Simulation summary

| Formula | Space group | Case | Method | a-axis lattice constant [angstrom] | Lattice parameter c [angstrom] | Calculated density [g/cc] | Nearest-neighbor distance averaged over all atoms [angstrom] | min. Bi–1NN distance [angstrom] | Longest Bi bond length in the first coordination shell [angstrom] |
|---|---|---|---|---|---|---|---|---|---|
| InBi4Se7 | P-3m1 | -2% biaxial strain in the (0001) plane | r2SCAN+D3(BJ) | 4.066 | 23.34 | 7.472 | 2.866 | 2.834 | 3.094 |